Simulation summary

Crystal & Symmetry & System & Functional & Remark & Result & experiment \\
\hline
Hf2CrIn(110) slab & P4/mmm & 9.2 Å thin film & DFT-HSE06 & doubtful: it includes the strain energy of another functional's geometry & surface formation energy 2.15 J/m^2 & - \\
Mo4W2Si3 & C2 & - & PET-OMat-S (machine-learned potential) & - & elastic Debye temperature θD 279.0 K & - \\
keatite (SiO2) & P43212 & Cr substituting for Si (site 1 of 2), 1 in 12 & M08-SO & - & calculated largest gap near EF 7.432 eV; calculated E_LUMO − E_HOMO 7.432 eV; net spin magnetic moment per cell 2 μB; largest local magnetic moment (spin contribution) 2.023 μB & undoped SiO2 (phase not stated): band gap 8.8 eV (approximate value) \\
AlB4N5 & I-4 & neutral aluminum antisite on the boron site, 30-atom supercell, elemental reference states & WC & doubtful: it includes the strain energy of another functional's geometry & defect formation energy 1.90 eV & - \\